{"formula": "vacancy-compensated Sc-doped Pca2₁ HfO₂, Sc on 12.5% of cation sites and vacancies on 3.12% of O sites", "case": "biaxially strained (0%) (111) film, single Hf₂₈Sc₄O₆₂ SQS, coherent polarization reversal by exchange of the polar and nonpolar spacer layers", "xc": "HSE06 on r²SCAN+rVV10 geometries", "remark": "the band's highest image may be no saddle", "calculated band gap (at the transition state) [eV]": 5.44}
{"formula": "transfer of one hydrogen atom from AlH(CH₃)₂* to the surface, leaving Al(CH₃)₂*, on CoAl(110) (Al/Co-terminated, 6.6 preadsorbed CO/nm²)", "case": "A = 0.91 nm²", "xc": "r²SCAN+rVV10//rev-vdW-DF2", "remark": "the same calculation in rev-vdW-DF2 missed its lab check on clean surfaces' barriers; only an estimate, as no saddle converged; the slab's lower magnetic state isn't used", "activation barrier from the adsorbed reactant [eV]": 0.21, "reverse activation barrier from the separately adsorbed products [eV]": 0.50, "energy of the transition state relative to the gas-phase reactant [eV]": -2.18, "energy of the transition state less that on the clean surface, both relative to the gas [eV]": 0.64}